{"compound": "AuInSn2", "space_group": "P4mm", "method": "GGA-PBEsol", "elastic stiffness coefficient c33 [GPa]": 76.71, "elastic stiffness coefficient c44 [GPa]": 16.41, "VRH Poisson's ratio": 0.432, "longitudinal sound velocity vl (polycrystalline) [km/s]": 2.824, "polycrystalline transverse sound velocity [km/s]": 0.977, "θD^el [K]": 116.0}
{"compound": "PdAl6Ge2", "space_group": "P-62m", "method": "GGA-PBEsol", "elastic stiffness coefficient c33 [GPa]": 125.7, "elastic stiffness coefficient c44 [GPa]": 42.30, "VRH Poisson's ratio": 0.322, "longitudinal sound velocity vl (polycrystalline) [km/s]": 5.474, "polycrystalline transverse sound velocity [km/s]": 2.805, "θD^el [K]": 365.9}
{"compound": "SrGaAlSe4", "space_group": "P4/nbm", "method": "Hartree-Fock", "elastic stiffness coefficient c33 [GPa]": 96.83, "elastic stiffness coefficient c44 [GPa]": 16.57, "VRH Poisson's ratio": 0.247, "longitudinal sound velocity vl (polycrystalline) [km/s]": 3.575, "polycrystalline transverse sound velocity [km/s]": 2.071, "θD^el [K]": 219.5}
{"compound": "LiGeNO", "space_group": "R3m", "method": "GGA-PBEsol", "elastic stiffness coefficient c33 [GPa]": 151.0, "elastic stiffness coefficient c44 [GPa]": 34.72, "VRH Poisson's ratio": 0.258, "longitudinal sound velocity vl (polycrystalline) [km/s]": 6.637, "polycrystalline transverse sound velocity [km/s]": 3.793, "θD^el [K]": 569.0}
{"compound": "YPdCdGe2", "space_group": "I-4m2", "method": "GGA-PBEsol", "elastic stiffness coefficient c33 [GPa]": 164.5, "elastic stiffness coefficient c44 [GPa]": 49.57, "VRH Poisson's ratio": 0.312, "longitudinal sound velocity vl (polycrystalline) [km/s]": 4.506, "polycrystalline transverse sound velocity [km/s]": 2.353, "θD^el [K]": 294.0}
{"compound": "HfTiSi", "space_group": "I4/mmm", "method": "GGA-PBEsol", "elastic stiffness coefficient c33 [GPa]": 315.5, "elastic stiffness coefficient c44 [GPa]": 97.26, "intraband plasma frequency ωp (E ∥ ab) [eV]": 4.190, "direction-averaged resistivity scaling figure of merit (ρ0λ) [10⁻¹⁶ Ω m²]": 10.30, "ρ0λ within the basal plane [10⁻¹⁶ Ω m²]": 10.21, "ρ0 × λ (∥ c) [10⁻¹⁶ Ω m²]": 10.49}
{"compound": "ScRhIn5", "space_group": "P4/mmm", "method": "GGA-PBEsol", "elastic stiffness coefficient c33 [GPa]": 133.7, "elastic stiffness coefficient c44 [GPa]": 33.24, "VRH Poisson's ratio": 0.319, "longitudinal sound velocity vl (polycrystalline) [km/s]": 4.027, "polycrystalline transverse sound velocity [km/s]": 2.075, "θD^el [K]": 249.5}
{"compound": "Ga4NP2Sb", "space_group": "P-4m2", "method": "HSE", "elastic stiffness coefficient c33 [GPa]": 129.4, "elastic stiffness coefficient c44 [GPa]": 61.12, "VRH Poisson's ratio": 0.256, "empirically estimated Vickers hardness [GPa]": 7.920, "longitudinal sound velocity vl (polycrystalline) [km/s]": 5.620, "polycrystalline transverse sound velocity [km/s]": 3.217}
{"compound": "HfTi3Zn2", "space_group": "P4mm", "method": "GGA-PBEsol", "elastic stiffness coefficient c33 [GPa]": 143.6, "elastic stiffness coefficient c44 [GPa]": 112.7, "intraband plasma frequency ωp (isotropic average) [eV]": 3.711, "intraband plasma frequency ωp (E ∥ ab) [eV]": 4.017, "bare c-axis plasma frequency ωp,c [eV]": 3.008, "direction-averaged resistivity scaling figure of merit (ρ0λ) [10⁻¹⁶ Ω m²]": 10.97}
{"compound": "K2TaNbO6", "space_group": "R3m", "method": "r²SCAN", "elastic stiffness coefficient c33 [GPa]": 264.8, "elastic stiffness coefficient c44 [GPa]": 36.81, "VRH Poisson's ratio": 0.350, "longitudinal sound velocity vl (polycrystalline) [km/s]": 6.051, "polycrystalline transverse sound velocity [km/s]": 2.910, "θD^el [K]": 415.6}
{"compound": "cesium hexafluoroiodate(V) (CsIF6)", "space_group": "R-3m", "method": "GGA-PBEsol", "elastic stiffness coefficient c33 [GPa]": 20.32, "elastic stiffness coefficient c44 [GPa]": 3.17, "VRH Poisson's ratio": 0.302, "longitudinal sound velocity vl (polycrystalline) [km/s]": 2.214, "polycrystalline transverse sound velocity [km/s]": 1.179, "θD^el [K]": 144.0}
{"compound": "SrAl2Se4", "space_group": "P4/nbm", "method": "r²SCAN", "elastic stiffness coefficient c33 [GPa]": 101.5, "elastic stiffness coefficient c44 [GPa]": 21.70, "maximum zone-centre vibrational frequency of the computational cell [cm⁻¹]": 445.5, "VRH Poisson's ratio": 0.241, "longitudinal sound velocity vl (polycrystalline) [km/s]": 3.939, "polycrystalline transverse sound velocity [km/s]": 2.302}
{"compound": "HfAu5", "space_group": "P-62m", "method": "GGA-PBEsol", "elastic stiffness coefficient c33 [GPa]": 242.9, "elastic stiffness coefficient c44 [GPa]": 24.21, "intraband plasma frequency ωp (isotropic average) [eV]": 5.060, "intraband plasma frequency ωp (E ∥ ab) [eV]": 4.545, "bare c-axis plasma frequency ωp,c [eV]": 5.958, "direction-averaged resistivity scaling figure of merit (ρ0λ) [10⁻¹⁶ Ω m²]": 12.66}
{"compound": "Nb2BP", "space_group": "P63/mmc", "method": "GGA-PBEsol", "elastic stiffness coefficient c33 [GPa]": 413.9, "elastic stiffness coefficient c44 [GPa]": 213.7, "VRH Poisson's ratio": 0.227, "longitudinal sound velocity vl (polycrystalline) [km/s]": 7.814, "polycrystalline transverse sound velocity [km/s]": 4.646, "θD^el [K]": 638.0}
{"compound": "Hf3S2Se3Te", "space_group": "P3m1", "method": "HSE06+D3(BJ)", "elastic stiffness coefficient c33 [GPa]": 57.72, "elastic stiffness coefficient c44 [GPa]": 17.56, "VRH Poisson's ratio": 0.205}
{"compound": "RuCuAl4", "space_group": "P3m1", "method": "GGA-PBEsol", "elastic stiffness coefficient c33 [GPa]": 199.8, "elastic stiffness coefficient c44 [GPa]": 60.49, "intraband plasma frequency ωp (isotropic average) [eV]": 6.319, "intraband plasma frequency ωp (E ∥ ab) [eV]": 6.702, "bare c-axis plasma frequency ωp,c [eV]": 5.476, "direction-averaged resistivity scaling figure of merit (ρ0λ) [10⁻¹⁶ Ω m²]": 9.542}
{"compound": "Mo2Ni4Al3Ga3", "space_group": "I4/mmm", "method": "GGA-PBEsol", "elastic stiffness coefficient c33 [GPa]": 214.8, "elastic stiffness coefficient c44 [GPa]": 111.7, "VRH Poisson's ratio": 0.349, "longitudinal sound velocity vl (polycrystalline) [km/s]": 5.837, "polycrystalline transverse sound velocity [km/s]": 2.814, "θD^el [K]": 402.8}
{"compound": "K3Ag3Sb2", "space_group": "R-3m", "method": "GGA-PBEsol", "elastic stiffness coefficient c33 [GPa]": 41.18, "elastic stiffness coefficient c44 [GPa]": 11.95, "VRH Poisson's ratio": 0.286, "longitudinal sound velocity vl (polycrystalline) [km/s]": 2.792, "polycrystalline transverse sound velocity [km/s]": 1.528, "θD^el [K]": 163.5}
{"compound": "Nb4ZnC2P", "space_group": "P-6m2", "method": "GGA-PBEsol", "elastic stiffness coefficient c33 [GPa]": 295.6, "elastic stiffness coefficient c44 [GPa]": 141.4, "VRH Poisson's ratio": 0.234, "longitudinal sound velocity vl (polycrystalline) [km/s]": 6.972, "polycrystalline transverse sound velocity [km/s]": 4.109, "θD^el [K]": 565.2}
{"compound": "YFClI", "space_group": "R3m", "method": "rVV10", "elastic stiffness coefficient c33 [GPa]": 32.61, "elastic stiffness coefficient c44 [GPa]": 7.65, "VRH Poisson's ratio": 0.298}
{"compound": "CsBiTe2", "space_group": "R-3m", "method": "DFT-LDA", "elastic stiffness coefficient c33 [GPa]": 54.88, "elastic stiffness coefficient c44 [GPa]": 23.44, "VRH Poisson's ratio": 0.283, "longitudinal sound velocity vl (polycrystalline) [km/s]": 2.888, "polycrystalline transverse sound velocity [km/s]": 1.589, "θD^el [K]": 156.1}
{"compound": "Mg3Sb2O8", "space_group": "R-3m", "method": "GGA-PBEsol", "elastic stiffness coefficient c33 [GPa]": 215.7, "elastic stiffness coefficient c44 [GPa]": 46.09, "VRH Poisson's ratio": 0.305, "longitudinal sound velocity vl (polycrystalline) [km/s]": 6.229, "polycrystalline transverse sound velocity [km/s]": 3.301, "θD^el [K]": 480.2}
{"compound": "V2CN", "space_group": "P3m1", "method": "GGA-PBEsol", "elastic stiffness coefficient c33 [GPa]": 546.9, "elastic stiffness coefficient c44 [GPa]": 216.7, "VRH Poisson's ratio": 0.255, "longitudinal sound velocity vl (polycrystalline) [km/s]": 9.780, "polycrystalline transverse sound velocity [km/s]": 5.611, "θD^el [K]": 905.8}
{"compound": "K4ZnSb2", "space_group": "R-3m", "method": "GGA-PBEsol", "elastic stiffness coefficient c33 [GPa]": 34.48, "elastic stiffness coefficient c44 [GPa]": 2.64, "VRH Poisson's ratio": 0.313, "longitudinal sound velocity vl (polycrystalline) [km/s]": 2.833, "polycrystalline transverse sound velocity [km/s]": 1.479, "θD^el [K]": 142.1}
{"compound": "Sn4S3Se3Te2", "space_group": "P3m1", "method": "r²SCAN+rVV10", "elastic stiffness coefficient c33 [GPa]": 28.13, "elastic stiffness coefficient c44 [GPa]": 10.52, "VRH Poisson's ratio": 0.269}
{"compound": "SrAu2ZnGa", "space_group": "I-4m2", "method": "GGA-PBEsol", "elastic stiffness coefficient c33 [GPa]": 98.55, "elastic stiffness coefficient c44 [GPa]": 25.20, "intraband plasma frequency ωp (isotropic average) [eV]": 5.660, "intraband plasma frequency ωp (E ∥ ab) [eV]": 6.305, "bare c-axis plasma frequency ωp,c [eV]": 4.073, "direction-averaged resistivity scaling figure of merit (ρ0λ) [10⁻¹⁶ Ω m²]": 11.91}
{"compound": "ScGe2InSe5", "space_group": "P3m1", "method": "rVV10", "elastic stiffness coefficient c33 [GPa]": 41.35, "elastic stiffness coefficient c44 [GPa]": 10.02, "VRH Poisson's ratio": 0.311}
{"compound": "Mg2Pd3In", "space_group": "R-3m", "method": "GGA-PBEsol", "elastic stiffness coefficient c33 [GPa]": 206.1, "elastic stiffness coefficient c44 [GPa]": 39.69, "VRH Poisson's ratio": 0.324, "longitudinal sound velocity vl (polycrystalline) [km/s]": 4.763, "polycrystalline transverse sound velocity [km/s]": 2.431, "θD^el [K]": 310.4}
{"compound": "LaScRhSi2", "space_group": "I-4m2", "method": "GGA-PBEsol", "elastic stiffness coefficient c33 [GPa]": 189.8, "elastic stiffness coefficient c44 [GPa]": 62.59, "intraband plasma frequency ωp (isotropic average) [eV]": 2.797, "intraband plasma frequency ωp (E ∥ ab) [eV]": 3.028, "bare c-axis plasma frequency ωp,c [eV]": 2.265, "direction-averaged resistivity scaling figure of merit (ρ0λ) [10⁻¹⁶ Ω m²]": 22.50}
{"compound": "YTa2Ru3", "space_group": "P4/mmm", "method": "GGA-PBEsol", "elastic stiffness coefficient c33 [GPa]": 245.0, "elastic stiffness coefficient c44 [GPa]": 61.47, "intraband plasma frequency ωp (isotropic average) [eV]": 3.649, "intraband plasma frequency ωp (E ∥ ab) [eV]": 3.472, "bare c-axis plasma frequency ωp,c [eV]": 3.978, "direction-averaged resistivity scaling figure of merit (ρ0λ) [10⁻¹⁶ Ω m²]": 13.98}
{"compound": "VAl5", "space_group": "P6_322", "method": "r²SCAN", "elastic stiffness coefficient c33 [GPa]": 234.0, "elastic stiffness coefficient c44 [GPa]": 86.49, "VRH Poisson's ratio": 0.233, "longitudinal sound velocity vl (polycrystalline) [km/s]": 7.993, "polycrystalline transverse sound velocity [km/s]": 4.716, "θD^el [K]": 631.8}
{"compound": "Sc2LiGa3", "space_group": "P3m1", "method": "GGA-PBEsol", "elastic stiffness coefficient c33 [GPa]": 126.4, "elastic stiffness coefficient c44 [GPa]": 66.87, "VRH Poisson's ratio": 0.200, "longitudinal sound velocity vl (polycrystalline) [km/s]": 5.525, "polycrystalline transverse sound velocity [km/s]": 3.382, "θD^el [K]": 429.4}